Simulation summary

We ran r²SCAN ΔSCF on an O atom (bonded to 3 Hf at 2.02 to 2.09 Å; 2.5 Å from the defect's centre; 4.3 Å into the monoclinic HfO2(010) from the electrode's outer plane) at interstitial O (2.1 Å into the monoclinic HfO2(010) from the electrode's outer plane) in a stack of monoclinic HfO2(010) between TiN(001) electrodes (remark: atoms' shifts narrowly missed their lab check; one small model of the interface; the stack has a lower, rebuilt form; includes a wider rearrangement of the stack; atoms move off their sites; the oxide's binding energies are probably too high) and found that its XPS binding energy of O 1s with respect to the Fermi level, calibrated to a single experimental line is 530.92 eV. We ran r²SCAN+rVV10 on the reaction MoCl5 → MoCl4* + Cl* at a full inhibitor layer of HCOOH (bound by HCOOH → CHO2* + ½ H2; 7.4 per nm²) on bare W(110) (1.48 nm² cell) (remark: not checked against measurements; the inhibitors move aside, over an unknown barrier) and found that its reaction energy to the adsorbed products, relative to the separated reactants is -1.49 eV. When a substitutional Ba impurity at the Mo site in 2H-MoS2 in P63/mmc, hexagonal is calculated with HSE06, the shortest Ba–S separation, defect charge 0 is 2.66 angstrom, the off-center displacement of Ba (charge state 0) is 0.87 angstrom, the shortest Ba–S separation, defect charge -1 is 2.68 angstrom, the off-center displacement of Ba (charge state -1) is 0.68 angstrom, the shortest Ba–S separation, defect charge -2 is 2.76 angstrom and the off-center displacement of Ba (charge state -2) is 0.06 angstrom. When BNi3 in Pnma, orthorhombic is calculated with RPBE//rev-vdW-DF2 (remark: not checked against measurements), the ΔE_f is -0.25 eV/atom. In experiments on it, the formation enthalpy is -88.9 kJ/mol (orthorhombic, 298 K). We ran HSE06 on V_O filled by one H in low-density amorphous InGaZnO4 (mass density 4.75 g/cm³) (mean over 3 sites with 3 In around the site) (remark: a learned potential made the glass; not checked against measurements) and found that its ΔE_fill per H from H2 gas, empty vacancy q = 0, filled vacancy q = +1, E_F at CBM (negative = energetically favourable) is 0.13 eV and its ΔE_fill per H from H2 gas, empty vacancy q = +2, filled vacancy q = +1, E_F at CBM (negative = energetically favourable) is -1.15 eV. We ran rev-vdW-DF2 on EtSH adsorbed on Mo(110), with half a layer of O in threefold hollows (2×1) (coverage 0.89 per nm², intact) (remark: not checked against measurements; at best metastable, as a reacted form is lower in r2SCAN+rVV10) and found that its adsorption energy (negative if bound) is -1.11 eV. We ran r2SCAN on an O atom (neighbours Ga at 1.85 Å (which has 4 O), Ga at 1.88 Å (3 O), Zn at 2.18 Å (5 O); 2.71 Å from the defect) at an O vacancy (charge 0; the missing O was bonded to 3 Ga; nearest metals Ga at 1.5 Å, Ga at 1.9 Å, Ga at 2.5 Å, Ga at 3.1 Å and Ga at 3.5 Å) in amorphous GaZnO_x (Ga/Zn = 5/1) (remark: not checked against measurements; a learned potential made the glass; with the core hole its sign may differ) and found that its initial-state O 1s core-level shift (CLS) from the mean O binding energy in the defect-free film is -0.09 eV and its initial-state contribution to the O 1s binding energy shift, referenced to the same atom with no defect present is -0.37 eV. We ran ωB97M-V/C-PCM//B3LYP-D4 on the formation of TiBr(OH)3 and Ti(OH)4 from HBr and Ti(OH)3(OTi(OH)3) in an aqueous medium (undissociated molecules at 1 mol/L in pure water, no explicit solvent) (remark: checked against only a few measurements) and found that its free energy of reaction ΔG_r (T = 25 °C) is -20.4 kJ mol⁻¹.